Simulation summary

HISS predicts that V_O + N near the interface of a-SiO2 on a-InGaZnO4 (model 2) (distance from interface 1 into the amorphous SiO2: 1.7 Å) (remark: one site in one model; a nearby site is lower; a lower state of another sort isn't counted; includes a wider rearrangement of the stack; not checked against measurements) has a binding energy (positive if bound) relative to a free N atom (charge +1 before and after) of 4.81 eV. HISS predicts that N on O's site with added F near the interface of amorphous Al2O3 on amorphous InGaZnO4 (0.2 Å into the amorphous InGaZnO4 from interface 1) (remark: one site in one model; a metastable level in HSE06; the glass itself may hold the carrier; the same calculation in HSE06 missed its lab check) has a transition level above valence band of amorphous InGaZnO4 (0/-1) of 3.16 eV and a transition level above valence band of amorphous InGaZnO4 (-1/-2) of 3.06 eV.